Computed values

DFT (r2SCAN) gives NaI3O8 (P-4, No. 81) a C16 of -0.8 GPa.
DFT (r2SCAN) gives RhPS (Pca21) a C11 of 382 GPa, a C12 of 67.1 GPa, a C13 of 69.5 GPa, a C22 of 363 GPa, a C23 of 65.5 GPa and a C33 of 390 GPa.
r²SCAN+rVV10 and r²SCAN gives Au2BaGeS4 (I222, No. 23) a C44 of 5.5 GPa, a C55 of 13.5 GPa and a C66 of 17.2 GPa.
r²SCAN+rVV10 and r²SCAN gives TiGeSe4 (Cmc21, No. 36) a C11 of 126 GPa, a C12 of 15.5 GPa, a C13 of 16.6 GPa, a C22 of 32.2 GPa, a C23 of 16.2 GPa and a C33 of 85.9 GPa.
r²SCAN+rVV10 and r²SCAN gives SrTeSe2 (Pm, No. 6) a C46 of 0.1 GPa.
r²SCAN+rVV10 and r²SCAN gives 4H-SnSe2 (P63mc, No. 186) a C11 of 112 GPa, a C12 of 30.3 GPa, a C13 of 12.3 GPa, a C33 of 28.2 GPa and a C44 of 9.6 GPa.
DFT (r2SCAN) gives LiKSi2O5 (P21, No. 4) a C11 of 93.1 GPa, a C12 of 30.6 GPa, a C13 of 12.9 GPa, a C22 of 121 GPa, a C23 of 19.5 GPa and a C33 of 80.6 GPa.
DFT (r2SCAN) gives MgI2O6 (P21, No. 4) a C46 of 0.2 GPa.
DFT (r2SCAN) gives SmZrF7 (P21) a C11 of 98.4 GPa, a C12 of 60.7 GPa, a C13 of 25.5 GPa, a C22 of 68.0 GPa, a C23 of 17.4 GPa and a C33 of 133 GPa.
r²SCAN and HSE06 gives Cr4InAgSe8 (F-43m, No. 216) a C11 of 97.4 GPa, a C12 of 59.8 GPa and a C44 of 35.9 GPa.
r²SCAN+rVV10 and r²SCAN predicts that Zn3InAlSe6 (R3) has a C15 of -0.1 GPa.
r²SCAN+U and HSE06 predicts that Fe2BaF8 (C2, No. 5) has a C44 of 38.2 GPa, a C55 of 28.3 GPa, a C66 of 32.2 GPa, a C15 of -15.8 GPa, a C25 of -12.3 GPa and a C35 of 3.1 GPa.
r²SCAN+rVV10 and HSE06 predicts that MnC6N2H4Br2 (P21, No. 4) has a C46 of -5.5 GPa.
r²SCAN and HSE06 predicts that MnCaOSe (Cmc21, No. 36) has a C11 of 111 GPa, a C12 of 54.1 GPa, a C13 of 32.9 GPa, a C22 of 94.2 GPa, a C23 of 40.5 GPa and a C33 of 128 GPa.
DFT (r2SCAN) gives CsCdN3O6 (R3, No. 146) a C15 of -0.5 GPa.
DFT (r2SCAN) predicts that β-CaB4O7 has a C11 of 287 GPa, a C12 of 59.9 GPa, a C13 of 44.6 GPa, a C22 of 340 GPa, a C23 of 43.4 GPa and a C33 of 385 GPa.